Computed values

## rhombohedral BiNaSSe in R3m, No. 160, (11-20) surface plane, 8.2-Å-thick slab
PBEsol results
ionization potential: 4.83 eV

## hexagonal La$_3$Si$_3$Sb in P-6m2, No. 187, Sn$_\text{Sb}$ center, sublattice concentration 1/4
LDA results
substitution energy: 0.12 eV

## CuPt-ordered In$_{0.5}$Ga$_{0.5}$Sb, (11-20) surface plane, 8.9-Å-thick slab
HSE06 results
electron affinity: 3.68 eV

## monoclinic Al$_{12}$Sb$_3$PAs$_8$ in Cm, No. 8
r²SCAN results
remark: doubtful: it includes the strain energy of another functional's geometry
energy of mixing from Al3PAs2 and Al3SbAs2 in the Imm2 structure: 7.061 meV/atom

## fluorite-type CoSi2 in Fm-3m
LDA results
density of states within about 0.2 eV of the Fermi level: 0.342 states/eV per atom
mean Fermi velocity: 7.483 10⁵ m/s

## AlBN2 in R3m, (11-20) surface, 4.3 Å film
PW91 results
calculated band gap: 0.98 eV

## hexagonal InAu$_2$Bi intermetallic in P-6m2, No. 187, (11-20) surface plane, 6.6-Å-thick slab
PBEsol results
work function: 4.42 eV

## zinc-blende MgSe in F-43m, No. 216, (110) surface plane, 8.4-Å-thick slab
rSCAN results
electron affinity: 3.22 eV